First-principles data

ordered Sn0.5625Si0.4375 (space group P3m1), biaxial ε_∥ = -1.5%, (0001) plane; DFT (r2SCAN); atomic volume 27.4 Å³ per atom
PtCuZn4 (space group C2/m); r2SCAN+SOC; atomic volume 13.5 Å³ per atom
La4Ge2SSe (space group Cmmm), under 2 GPa pressure; DFT (PBEsol); atomic volume 26.8 Å³ per atom
Hf4ZnGaN2 (space group P-6m2), uniaxial strain ε = +3% along [11-20]; DFT (r2SCAN); atomic volume 15.6 Å³ per atom